Computed values

monoclinic HfO2, interstitial nitrogen atom, charge +2, spin 1/2, about C1 symmetry, nucleus: O with 4 Hf at 2.08 to 2.26 Å, 2.42 Å from the atom with the most spin
functional: hybrid DFT (HSE06)
p-projected spin magnetization within the atom's PAW sphere: 0.016 electrons

alpha-quartz SiO2 [P3_221], boron–nitrogen defect pair (B(Si)–N(O)), charge +1, spin 1/2, about C1 symmetry, nucleus: N with 1 O at 1.33 Å, 1 B at 1.54 Å and 1 Si at 1.89 Å, part of the defect and with the most spin
functional: hybrid DFT (HSE06)
p-projected spin magnetization within the atom's PAW sphere: 0.460 electrons